First-principles data

Sn7Ge6Pb3 (Pm, no. 6) by r2SCAN meta-GGA => mean separation ⟨d⟩ between lead and its 4 closest neighbors 2.805 angstrom
SnPbGe2Si2 (P-1) by r2SCAN meta-GGA => mean separation ⟨d⟩ between lead and its 4 closest neighbors 2.737 angstrom